Computed values

Q: What does ωB97M-V//r2SCAN+rVV10 give for H2 adsorbed on a-HfO2/O-Ru(EtCp)* with 6.7 OH nm⁻², formed via O-H* + Ru(EtCp)(NC4H4) → O-Ru(EtCp)* + pyrrole (slab cell with a surface area of 1.19 nm²) (remark: not checked against measurements; one patch of a glass that a learned potential made)?
A: The energy change on adsorption of the intact molecule (negative if bound) is -0.14 eV.